First-principles data

SevenNet-0 (machine-learned potential) run on NiIrSr (space group Imma, orthorhombic) (remark: without LO-TO splitting) finished: highest phonon wavenumber at q = 0 (without LO–TO splitting) = 185 1/cm
HSE06 run on L12 Rh3Nb (remark: without LO-TO splitting) finished: highest phonon wavenumber at q = 0 (without LO–TO splitting) = 234 1/cm
PBEsol run on GaInPSb (space group P3m1, trigonal) (remark: without LO-TO splitting) finished: highest phonon wavenumber at q = 0 (without LO–TO splitting) = 328 1/cm
LDA run on MgPtSn (space group F-43m) (remark: without LO-TO splitting) finished: highest phonon wavenumber at q = 0 (without LO–TO splitting) = 236 1/cm
r2SCAN run on ZnBe3Se4 (space group P-43m, cubic), at 7.5 GPa (remark: without LO-TO splitting) finished: highest phonon wavenumber at q = 0 (without LO–TO splitting) = 605 1/cm
PBEsol run on Au3AgZn2 (space group P4/mmm), on the lattice of Au3AgCu2 (remark: without LO-TO splitting) finished: highest phonon wavenumber at q = 0 (without LO–TO splitting) = 194 1/cm
HSE12 run on La3AuGa2 (space group P4/mmm) (remark: without LO-TO splitting) finished: highest phonon wavenumber at q = 0 (without LO–TO splitting) = 134 1/cm
PBEsol run on Zn4Mg3Te7 (space group R3m, rhombohedral) (remark: without LO-TO splitting) finished: highest phonon wavenumber at q = 0 (without LO–TO splitting) = 292 1/cm